Computed values

Q: What does r2SCAN meta-GGA give for the 193Ir Mössbauer effect in GaIrNi<sub>14</sub> (Amm2)?
A: The quadrupole splitting (Ir) is 0.81 mm/s, the field gradient Vzz (Ir) is 5.19 ×10²¹ V/m² and the field gradient's asymmetry (Ir) is 0.28.

Task: estimate the r2SCAN meta-GGA result for the 193Ir Mössbauer effect in IrSbYb (Pnma).
Answer: quadrupole splitting (Ir) 2.68 mm/s, field gradient Vzz (Ir) 17.3 ×10²¹ V/m² and field gradient's asymmetry (Ir) 0.13

Q: What does r2SCAN meta-GGA give for the 197Au Mössbauer effect in AuNb<sub>5</sub>Rh<sub>6</sub> (Immm)?
A: The quadrupole splitting (Au) is 0.49 mm/s, the field gradient Vzz (Au) is 4.51 ×10²¹ V/m² and the field gradient's asymmetry (Au) is 0.32.

Task: estimate the r2SCAN meta-GGA result for the 197Au Mössbauer effect in AuGaLaNi<sub>3</sub> (P2/m).
Answer: quadrupole splitting (Au) -2.84 mm/s, field gradient Vzz (Au) -24.4 ×10²¹ V/m² and field gradient's asymmetry (Au) 0.78